At the DFT-PBE level, SrZrFe4 (F-43m) (at 4 GPa) shows a volume per atom of 15.6 Å³ per atom.
According to DFT-r2SCAN, AlCo₃ (P3̄m1) (remark: not the ground state) has a net magnetic moment μ of 1.28 μ_B/atom.
At the LAK level, a 2D sheet of WSe₂ shows an average in-plane Young's modulus of the sheet of 119.9 N/m.
At the PBE+D3(BJ) level, CuNa₃H₄O₄ (Cm) shows a calculated VBM–CBM gap of 0.00 eV.
According to DFT-PBEsol, ordered Si₀.₅Ge₀.₅ (I4̄m2) has an average DOS within approximately ±0.2 eV of the Fermi level of 0.375 states/eV per atom and an average band velocity magnitude at EF of 13.13 10⁵ m/s.
According to vdW-DF2, NiFe (R-3m) has a heat of formation of -0.01 eV/atom.
At the r2SCAN+rVV10 level, ReW3Se4Te4 (P3m1) shows a density of 9.352 g/cm^3, a mean nearest-neighbour distance of 2.596 Å, a lattice parameter a of 3.428 Å, a cell length c of 27.29 Å and a mean bond length between the Re site and its 6 nearest neighbours of 2.604 Å.
At the PBE0@PBE level, Bi₂SSeTe (R3m) (+1% biaxial strain in the (0001) plane) shows a calculated direct band gap of 0.611 eV.